Computed values

the aqueous cleavage of the Si-N bond of Si(OH)3-N(SiH3)2 (a cluster model of silicon nitride) by NH2OH (by its O) (3 additional explicit water molecules, 1 M etchant, associative mechanism) was studied in LC-ωPBE-D3(BJ)/SMD//B3LYP-D4 (remark: this method missed its lab check; ωB97M-V's Si-N barriers are far below those from measured etch rates), where its largest free energy barrier at 25 °C measured from the reactants or any preceding minimum equals 79.5 kJ mol⁻¹ and its log10(k_Eyring/s⁻¹) per bond at 25 °C with 1 mol/L etchant equals -1.1.